Computed values

According to r2SCAN, a (100) slab of Rh2Pd (space group I4/mmm) (slab thickness = 5.4 Å) has a density of states N(E) averaged over approximately EF ± 0.2 eV of 1.966 states/eV per atom. At the PBEsol level, a (100) slab of plutonium oxychloride (PuOCl) (space group P4/nmm) (slab thickness = 3.9 Å) (remark: doubtful) shows a density of states N(E) averaged over approximately EF ± 0.2 eV of 1.754 states/eV per atom and a spin polarisation near the Fermi level of 100 %.